Calculated properties

transition-state theory on RPBE//r2SCAN+rVV10 gives the ligand transfer O* + BF3 → O-BF2* + F*, which hands F to a top Si atom (originally bonded to 4 O) on a-SiO₂ with free OH at 1.4 per nm² (surface unit cell of 1.45 nm²) (remark: not checked against measurements; one patch of a glass that a learned potential made; the site is in a strained three-membered ring; the surface is metastable, as it has a lower form) a log10 of the rate of crossing the barrier in s⁻¹ (from the gas at 1 Torr, per free site, 150 °C) of -5.3, a log10 of the rate of crossing the barrier in s⁻¹ (from the gas at 1 Torr, per free site, 250 °C) of -4.1 and a log10 of the rate of crossing the barrier in s⁻¹ (from the gas at 1 Torr, per free site, 350 °C) of -3.2.

transition-state theory on HSE06-D3(BJ)//r2SCAN+rVV10 gives the reaction H2O(g) → OH* + H* (dissociative adsorption) at facing atoms of two dimer rows (bare Si and bare Si) on bare Si(001)-2×1 (2.36 nm² surface cell) (remark: r2SCAN+rVV10 missed its lab check on barriers; a state with two lone dangling bonds may have a lower, spin-polarized form) a log10 of the rate of crossing the barrier in s⁻¹ (from the gas at 1 Torr, per free site, 400 °C) of 2.3, a log10 of the rate of crossing the barrier in s⁻¹ (from the gas at 1 Torr, per free site, 600 °C) of 2.4, a log10 of the rate of crossing the barrier in s⁻¹ (from the gas at 1 Torr, per free site, 800 °C) of 2.5, a log10 of the rate of crossing the barrier in s⁻¹ (from the gas at 1 Torr, per free site, 1000 °C) of 2.6, a log10 of the rate constant of crossing the barrier in s⁻¹ (from the adsorbed state, 400 °C) of 6.8 and a log10 of the rate constant of crossing the barrier in s⁻¹ (from the adsorbed state, 600 °C) of 8.2.